First-principles data

PBEsol gives Co2NiGa [P4/mmm] an energy of formation of -0.15 eV/atom.

AM05 gives barium zirconium titanium oxide (Ba₃ZrTi₂O₉) [P3̄m1, #164] (remark: doubtful: it includes the strain energy of another functional's geometry) an energy of formation of -3.28 eV/atom.

PBEsol gives niobium cobalt ruthenium silicide (Nb₃Co₂RuSi₃) [P3m1, #156] an energy of formation of -0.33 eV/atom.

SevenNet-0 (machine-learned potential) predicts that BaCe₄Y₄ intermetallic [I4/mmm, #139] (remark: doubtful: it relaxed to a cell whose proportions differ from the given one's by over 8%) has an energy of formation of 0.14 eV/atom.